Computed values

r2SCAN with HSE06 band edges gives LaOs2 on 4H-SiC(0001) (remark: this method failed its lab check) an electron barrier of 0.81 eV and a hole barrier of 2.32 eV.

DFT (r2SCAN) gives Ru/AlN(10-10) an interface energy of 3.31 J/m².

r2SCAN+rVV10 predicts that PrCd(100) [Pm-3m]/PbI2(0001) [P6_3mc] [4H polytype] has a shortest distance across of 3.26 Å and an interface dipole of -1.51 eV.

r2SCAN+rVV10 predicts that Ba2ZnBi2(011) [Ibam]/Ba2ZrO4(110) [I4/mmm] has a work of separation of 0.88 J/m², a shortest distance across of 2.47 Å and an interface dipole of 0.58 eV.

DFT (r2SCAN) gives Au3Ni on amorphous Al2O3 (remark: a learned potential made the glass; this method failed a lab check: effective work function on HfO₂) an effective work function of 4.965 eV.

r2SCAN+rVV10 gives Th(100) [Fm-3m]/BaSrTi2O6(110) [I4mm] [perovskite (100)] (remark: this method failed a lab check: work of separation) a work of separation of 2.52 J/m².

r2SCAN+rVV10 predicts that the RuAl(110)/TiSi(110) (FeB type) interface (remark: this method failed its lab check) has a work of separation of 3.60 J/m², a work of adhesion (at most twice the metal's surface energy) of 3.60 J/m² and a contact angle of 71 degrees.

DFT (r2SCAN) gives Ti3Ga on ZnO(0001) an interface energy of -4.80 J/m².

r2SCAN+rVV10 predicts that CdSe(110) [F-43m] grown on InGaSb2(100) [P-4m2] [zincblende (110)], coincidence cell 3 (remark: this method missed its lab check) has a valence offset (film less substrate) of -1.37 eV and a conduction offset (film less substrate) of -0.31 eV.

r2SCAN+rVV10 gives CaWO4(001) [I4_1/a]/InF3(10-14) [R-3c] a work of separation of 1.13 J/m², a shortest distance across of 2.15 Å and an interface dipole of -1.58 eV.

r2SCAN with HSE06 band edges predicts that TiAl/4H-SiC(0001) (remark: this method failed its lab check) has an electron barrier of 0.97 eV and a hole barrier of 2.17 eV.

dielectric-dependent PBE0 predicts that amorphous Hf0.8Mg0.2O1.8 on monolayer MoSe2 (remark: a learned potential made the glass; this method failed its lab check) has a calculated insulator gap of 6.189 eV.

r2SCAN with HSE06 band edges gives a CaLu/a-Al2O3 gate stack (remark: a learned potential made the glass; doubtful) a hole barrier of 5.117 eV.

r2SCAN+rVV10 predicts that PtTe(0001) [R-3m]/NiS(02-21) [R3m] has a work of separation of 0.78 J/m², a shortest distance across of 2.41 Å and a contact potential of -0.53 eV.

r2SCAN with hybrid band edges predicts that GaN with an a-Ti0.9B0.1O1.42N0.35 overlayer (remark: a learned potential made the glass; this method failed a lab check: barrier for electrons) has an electron barrier of 0.304 eV.

r2SCAN+rVV10 gives TiAlN2(110) [P4/mmm] [rock salt (100)]/TaTe4(100) [P4/mcc] a work of separation of 0.96 J/m², a shortest distance across of 2.69 Å and a contact potential of -2.26 eV.